Compound	Space group	Case	Method	Distance from Pt to its nearest atom (in the bulk) [Å]	Löwdin charge of Pt (in the bulk) [e]
Al	Fm-3m	substitutional Pt on the Al site at the 1/2⟨110⟩ edge dislocation, Burgers vector b = 1/2⟨110⟩, ξ = ⟨112⟩, glide on (111), linear defect density of 1 per 9.8 Å	DFT-PBEsol	2.79	0.47